## bixbyite diindium trioxide [No. 206], N-N pair (N_O–N_O), charge +1, spin 1/2, about C2 symmetry, nucleus: In with 5 O at 2.11 to 2.24 Å and 1 N at 2.30 Å, 2.3 Å from the atom with the most spin, mean of 2 alike
PBEsol on HSE06 geometries results
remark: rough, as it's sensitive to the k-mesh; the isotropic part lacks core polarization
A_iso(¹¹⁵In): -25.4 MHz
¹¹⁵In dipolar hyperfine coupling T (A∥ = A_iso + 2T): 4.89 MHz